r²SCAN run on Co3Cu2Al8 (space group Cmmm), (110) surface, 6.5 Å film finished: work function = 4.27 eV
GGA-PBEsol run on Rh₅Ni₄(001) (space group I4/mmm), t_film = 5.5 Å finished: work function = 5.11 eV
HSE12 run on HfTa₅Mo₄(110) (space group P4/mmm), t_film = 9.1 Å finished: work function = 4.71 eV
r²SCAN run on NbSn (space group Cmcm), (010) surface, 10.2 Å film finished: work function = 4.58 eV
r²SCAN run on Co₃Al₄(0001) (space group R-3m), t_film = 19.2 Å finished: work function = 4.54 eV
r²SCAN run on Ta₂Nb(100) (space group I4/mmm), t_film = 6.6 Å finished: work function = 3.93 eV
LDA run on MnNi₂Al₃, slab model of the (110) surface, approximately 8 Å thick, with Zn on the outermost Al sites finished: work function = 4.85 eV
vdW-DF-cx run on Mg₃La₃Ir₂Au(10-10) (space group P-62m), t_film = 6.5 Å finished: work function = 2.04 eV
r²SCAN run on Nb₂PdSi₂(100) (space group P4/mbm), t_film = 12.8 Å finished: work function = 3.76 eV
AM05 run on Ti₂VC(11-20) (space group P6₃/mmc), t_film = 5.9 Å finished: work function = 2.70 eV
GGA-PBEsol run on Ta₂WMn(110) (space group P4/mmm), t_film = 6.6 Å finished: work function = 4.79 eV
r²SCAN+SOC run on PtBi2Se (space group R-3m), (11-20) surface, 4.0 Å film finished: work function = 4.44 eV